Computed values

Calculations on Mn4Pd5Ag (Pmmm, #47) with r²SCAN yield a ⟨q_Bader⟩(Mn) of 0.81 e, a ⟨q_Bader⟩(Pd) of -0.65 e and a ⟨q_Bader⟩(Ag) of 0.01 e.

With r2SCAN+U, we obtain for Ce4ThO9 (I-4, #82) a 5d-projected electron count per Ce site in the occupied bands of 1.3, an occupied Ce 5d band centre relative to EF of -4.47 eV, a 4f-projected electron count per Ce site in the occupied bands of 1.0, an occupied Ce 4f band centre relative to EF of -1.41 eV, a 6d-projected electron count per Th site in the occupied bands of 1.3 and an occupied Th 6d band centre relative to EF of -4.71 eV.

Calculations on AgTeO3 (P2_1/c, #14) with r²SCAN yield a hull distance of 0.0 meV atom⁻¹, a crystal binding energy relative to isolated atoms of 3.53 eV atom⁻¹, a crystallographic density Dx of 6.85 g/cm3 and an E_form (SOC) of -0.785 eV atom⁻¹.

Calculations on Ba2TaAs3 (Cmcm, #63) with r2SCAN+rVV10 yield an average QTAIM atomic volume of Ba of 28.1 Å^3, an average QTAIM atomic volume of Ta of 17.2 Å^3 and an average QTAIM atomic volume of As of 32.0 Å^3.

Calculations on CaFe2Br8 (C2/m, #12) with r2SCAN+U+rVV10 yield a shortest Fe–Br distance of 2.30 Å and a shortest Ca–Br distance of 2.89 Å.

With r2SCAN+U, we obtain for nickel aluminate (P4_122, #91) a VB1–VB2 splitting in the spin channel of the VBM of 0.00 eV.

Calculations on LaNbSi (I4/mmm, #139) with r²SCAN yield a shortest Nb–Si distance of 2.74 Å and a shortest La–Si distance of 3.08 Å.

Calculations on Tl2UF7 (C2/c, #15) with r2SCAN+U yield a magnitude of the spin contribution to the uranium magnetic moment in the presence of SOC of 0.79 Bohr magnetons.

With r2SCAN+rVV10, we obtain for CsTlSiTe2S (C2/m, #12) a calculated SOC-corrected minimum direct gap of 1.90 eV.

Calculations on VW8Mo4 (R-3m, #166) with r²SCAN yield a real part of the dielectric function at 633 nm of 0.05 and a dielectric loss factor ε″ at 633 nm wavelength of 27.

Calculations on Sc2Zr4N3S3 (C2/c, #15) with r²SCAN yield an average volume per atom of 15 Å3/atom.

With r2SCAN+U+rVV10, we obtain for Rb3Ti2Cl9 (Cmc2_1, #36) an average QTAIM atomic volume of Rb of 27.6 Å^3, an average QTAIM atomic volume of Ti of 9.4 Å^3 and an average QTAIM atomic volume of Cl of 30.5 Å^3.